Calculated properties

We ran DFT (LDA) on the point defect K_Cs (10-fold site) in triclinic CsPH (P1) (1 in every 12 substituted) (remark: doubtful: it includes the strain energy of another functional's geometry) and found that its energy of substitution is 0.27 eV.

We ran BEEF-vdW on Sc4InGaN2 (P-6m2) and found that its DOS within ~0.4 eV of EF is 0.524 states/eV per atom.

When a cubic Mn4GeS8(001) slab (F-43m) (9.3 Å thick film) is calculated with r2SCAN+rVV10 (remark: doubtful: it includes the strain energy of another functional's geometry), the specific surface energy is 0.34 J/m².

When monoclinic FrLiAg2S2 (C2/m) is calculated with DFT-PBEsol, the effective mass of electrons is 0.39 m_0.

We ran DFT-PBEsol on NpO (Fm-3m) and found that its cell parameter a is 4.787 angstrom, its density ρ is 15.32 g cm⁻³, its ⟨dNN⟩ is 2.394 angstrom and its average bond length from O to its 6 closest atoms is 2.394 angstrom.

We ran DFT (LDA) on the point defect S_Al⁰ in orthorhombic RbAlS2 (Ama2) (48-atom host supercell) and found that its total magnetization of the cell is 1 Bohr magnetons and its max. atomic spin moment ms is 0.376 Bohr magnetons.

We ran HSEsol on a tetragonal NaLiSeO4(100) slab (I-4) (10.5 Å thick film) and found that its calculated energy band gap is 5.87 eV.

When Al substituting for Pd (4-fold site) in hexagonal Pd2Ge (P-62m) (5.56% Al) is calculated with MS-PBEl, the DOS within ~0.4 eV of EF is 0.213 states/eV per atom.

We ran DFT (r2SCAN) on the point defect Pb_Ag in tetragonal Pt9AgCu2 (P4/mmm) (1 in every 4 substituted) and found that its cell parameter a is 3.910 angstrom, its c-axis lattice parameter is 11.74 angstrom, its average of the 12 shortest interatomic distances from the doping site is 2.846 angstrom and its volume change per atom is 0.859 %.

We ran vdW-DF on a neutral Ga vacancy in Ti3Ga2N (P4132) (24-atom cell) and found that its DOS within ~0.4 eV of EF is 0.853 states/eV per atom.

When the point defect Y_Cd in chalcopyrite CdGeAs2 (I-42d) (1 in every 10 substituted) is calculated with hybrid DFT (HSE06), the calculated widest band gap in the vicinity of the Fermi level is 0.540 eV and the calculated HOMO-LUMO energy gap ΔEHL is 0.000 eV. When undoped CdGeAs2 (I-42d) is measured, the band gap is 0.53 eV.

We ran DFT (r2SCAN) on the (0001) surface of hcp Ba (P63/mmc) (7.1 Å film) and found that its specific surface energy is 0.33 J/m².

We ran DFT (r2SCAN) on a tetragonal SrCo2PAs(100) slab (I4mm) (7.6 Å thick film) (remark: doubtful: it includes the strain energy of another functional's geometry) and found that its specific surface energy is 1.17 J/m².

We ran BLYP on an orthorhombic Ni5Al3(100) slab (Pbam) (4.9 Å thick film) (remark: doubtful: it includes the strain energy of another functional's geometry) and found that its specific surface energy is 1.68 J/m².

We ran r2SCAN+D3(BJ)-ATM on a monoclinic Cs2SrZn2S4(010) slab (C2/m) (8.1 Å thick film) and found that its specific surface energy is 0.61 J/m².

When orthorhombic AgAuSn8 (C222) is calculated with SCAN, the DOS within ~0.4 eV of EF is 0.405 states/eV per atom.

When a (001) surface slab of NbRh (thickness of about 11 Å, with substitution of the outermost Nb by V) is calculated with DFT (r2SCAN), the DOS within ~0.2 eV of EF is 0.770 states/eV per atom, the spin polarization P close to the Fermi level is 9.33 % and the max. atomic spin moment ms is 2.140 Bohr magnetons.

When the point defect Co_Ni (next to 4 Mo and 8 Pt) in monoclinic MoPt4Ni3 (C2/m) (1 in every 12 substituted) is calculated with r2SCAN+rVV10, the DOS within ~0.4 eV of EF is 1.007 states/eV per atom, the spin polarization P close to the Fermi level is -32.39 % and the max. atomic spin moment ms is 1.902 Bohr magnetons.

We ran mTASK on a (110) surface slab of Sc2ZrZn (slab thickness of about 9 Å, surface indexed in the ordered cell) and found that its electron work function is 2.67 eV.

We ran DFT-PBEsol on a monoclinic HfTa6Mo2(001) slab (C2/m) (9.4 Å thick film) and found that its specific surface energy is 2.84 J/m².

We ran PET-OMat-S (machine-learned potential) on a two-dimensional crystal of tetragonal UNI (P4/nmm) (layer number N = 1) (remark: doubtful: it includes the strain energy of another functional's geometry) and found that its formation enthalpy is -1.43 eV atom⁻¹.

We ran DFT (LDA) on Al substituting for Cr in beta-Cr2N (P-31m) (1 in 18) and found that its DOS within ~0.4 eV of EF is 1.015 states/eV per atom.

When the point defect Ga_Sb⁰ (site 3 of 3) in trigonal Ga8P3As2Sb3 (P3m1) (vs. pure elements, 48 atoms/cell) is calculated with DFT (r2SCAN) (remark: doubtful), the E_f is 0.70 eV.

When the (11-20) surface of LaAuO (R-3m) (8.1 Å film) is calculated with DFT-PBEsol, the electron affinity is 2.86 eV.

When a tetragonal CaRh2GaSi(100) slab (I4mm) (8.2 Å thick film) is calculated with hybrid DFT (HSE06) (remark: doubtful: it includes the strain energy of another functional's geometry), the specific surface energy is 1.67 J/m².

We ran hybrid DFT (HSE06) on the point defect Pt_Nb in hexagonal LiNbO2 (P6_3/mmc) (1 in every 8 substituted) (remark: doubtful: it includes the strain energy of another functional's geometry) and found that its energy of substitution is 6.82 eV.

When a neutral Te-on-Se antisite (site 3 of 3) in Pb7S3Se3Te (P1) (28-atom cell, from the pure elements) is calculated with hybrid DFT (HSE06), the E_f is 0.48 eV.

We ran DFT (r2SCAN) on a tetragonal LaSb(110) slab (P4/mmm) (17.5 Å thick film) and found that its specific surface energy is 0.71 J/m².

We ran DFT-PBEsol on a tetragonal FeRh2Al3(110) slab (P4/mmm) (4.1 Å thick film) and found that its specific surface energy is 2.17 J/m².

We ran r2SCAN+SOC on a tetragonal Cs2AuMnBr6(100) slab (I4/mmm) (7.7 Å thick film) (remark: doubtful: it includes the strain energy of another functional's geometry) and found that its specific surface energy is 0.13 J/m².

When orthorhombic CsRbAu2O2 (Immm) is calculated with B3LYP, the bulk modulus is 24 GPa.

When the (110) surface of TiRhCu (I4mm) (8.9 Å film) is calculated with vdW-DF3-opt2 (remark: doubtful: it includes the strain energy of another functional's geometry), the specific surface energy is 2.06 J/m².